Computed values

1. monoclinic Fe3CoB4 (Pm, no. 6), point defect P_B (site 3 of 4), 25% P doping: GGA-PBE density of electronic states g(E) within roughly 0.4 eV on either side of the Fermi level 0.719 states/eV per atom, spin polarisation near the Fermi level -32.20 %, cell spin magnetic moment 1.215 μB, maximum local spin moment 0.791 μB